When the As–P complex (AsN–PN) in wurtzite GaN [P6_3mc, No. 186] (lowest-energy configuration for each charge state) is calculated with HSE06 (remark: not checked against measurements), the relaxation volume in charge state 0 is 31.7 Å³, the biaxial strain coefficient of the formation energy, (001) plane, tensile strain positive, charge state q = 0 is -571 meV/%, the dE_f/dε for uniaxial stress ∥ [100] (ε > 0 in tension, q = 0, min. over orientations) is -198 meV/% and the highest slope of formation energy vs. tensile strain among defect orientations, uniaxial stress along [100], charge 0 is -186 meV/%.